With r2SCAN on HSE06 geometries, we obtain for the Sc$_{\mathrm{Al}}$–Li$_{\mathrm{Al}}$ center in wurtzite aluminium nitride in P6$_3$mc (charge +1, spin 3/2, about Cs symmetry, nucleus: N with 3 Al at 1.89 to 1.92 Å and 1 Li at 2.07 Å, 3.53 Å from the atom with the most spin, mean of 2 alike) a ¹⁴N NQCC of 4.86 MHz and a N↑ − N↓ in the atom's Voronoi cell of 0.668 electrons. Calculations on a C atom (in C9H24HfN3; bonded to 3 H and N; one of 3 alike) of the adsorbed product of the step O-H* + Hf(NEtMe)4 → O-Hf(NEtMe)3* + HNEtMe on ($\bar{1}$11)-oriented monoclinic ZrO$_2$ after surface hydroxylation (4.5 × 10¹⁴ OH/cm² in bridging sites) (adsorbed at a surface density of 0.75 × 10¹⁴ per cm²) with HSE06 ΔSCF on r2SCAN+rVV10 geometries (remark: not checked against measurements; the product may have lower forms) yield a core-level C 1s binding-energy shift relative to C bonded to 3 H and N in gaseous Hf(NEtMe)4, a mean over 4 such atoms of -0.51 eV. With r2SCAN on HSE06 geometries, we obtain for the V$_{\mathrm{O}}$–C$_{\mathrm{O}}$ center in β-gallia (charge -1, spin 1/2, on the O site with 3 Ga at a mean 1.91 Å and the O site with 4 Ga at a mean 2.01 Å, about Cs symmetry, nucleus: O with 3 Ga at 1.83 to 1.95 Å, 4.31 Å from the atom with the most spin) (remark: this charge is never the stable one; in a test radical the isotropic part was over 25% off the all-electron value) an isotropic part of the ¹⁷O hyperfine tensor of -7.29 MHz and an anisotropic ¹⁷O hyperfine coupling constant b (A∥ = a + 2b) of -0.84 MHz. Calculations on Ia-3 In$_2$O$_3$ with 9.5×10²⁰ Br atoms/cm³ occupying 2.08% of the O positions (periodic neutral impurities, r2SCAN lattice of the undoped host, spin-orbit coupling neglected) with r2SCAN (remark: the same calculation in HSE06 missed its lab check) yield a theoretical shift in band-gap energy when the undoped host is given as many electrons, balanced by a uniform positive background charge of -0.020 eV, an increase in the absorption threshold energy on adding the same number of electrons to the undoped host in jellium of 1.206 eV, an optical effective mass of the undoped host with the same number of electrons added in a jellium background of 0.388 mₑ and an unscreened plasma energy ħω_p of the undoped host at the same electron density in jellium of 1.84 eV.